Calculated properties

| Compound | Symmetry | Case | Theory | Remark | Result |
|---|---|---|---|---|---|
| tetragonal CaAgNiP₂ | I-4m2, #119 | (100)-oriented surface, film thickness 4.0 Å | DFT (PBE) | - | density of states within about 0.2 eV of the Fermi level 0.500 states/eV per atom |
| tetragonal BaCuNiAs₂ | I-4m2, #119 | (100)-oriented surface, film thickness 6.3 Å | DFT (LDA) | - | density of states within about 0.2 eV of the Fermi level 0.842 states/eV per atom |
| hcp Ru | P63/mmc | (10-10) surface, 9.4 Å film | DFT (PBEsol) | - | density of states within about 0.2 eV of the Fermi level 1.339 states/eV per atom |
| L12 AuAg₃ | Pm-3m, #221 | (111)-oriented surface, film thickness 9.6 Å | PBE+D4 | doubtful | density of states within about 0.2 eV of the Fermi level 0.232 states/eV per atom |
| NbSSe | P3m1 | - | PBE+D3(BJ) | - | density of states within about 0.2 eV of the Fermi level 0.566 states/eV per atom; mean Fermi velocity 4.754 10⁵ m/s |
| tetragonal EuRh₂As₂ | I4/mmm, #139 | (100)-oriented surface, film thickness 4.0 Å | DFT (r2SCAN) | - | density of states within about 0.2 eV of the Fermi level 1.075 states/eV per atom; spin polarisation near the Fermi level 24.01 %; largest spin moment on one atom 6.474 μB |
| Ni3Al4 | C2/m | (001) surface, 9.1 Å film | BLYP | - | density of states within about 0.2 eV of the Fermi level 0.537 states/eV per atom |
| hcp Pt | P63/mmc | - | revPBE | - | density of states within about 0.2 eV of the Fermi level 1.924 states/eV per atom; mean Fermi velocity 3.686 10⁵ m/s |
| hexagonal NbO₂ | P6₃/mmc, #194 | - | LDA (VWN) | - | density of states within about 0.2 eV of the Fermi level 0.691 states/eV per atom |
| monoclinic TiSnS₂Se₂ | C2/m, #12 | two-dimensional (2D) nanosheet, 2-layer | DFT (r2SCAN) | - | density of states within about 0.2 eV of the Fermi level 0.189 states/eV per atom |
| orthorhombic Ni₂GeSi | Pmc2₁, #26 | (010)-oriented surface, film thickness 5.7 Å | DFT (PBE) | - | density of states within about 0.2 eV of the Fermi level 0.657 states/eV per atom |
| orthorhombic KMnFeAs₂ | Cmme, #67 | (110)-oriented surface, film thickness 9.7 Å | DFT (LDA) | - | density of states within about 0.2 eV of the Fermi level 0.743 states/eV per atom; spin polarisation near the Fermi level -43.13 %; largest spin moment on one atom 2.796 μB |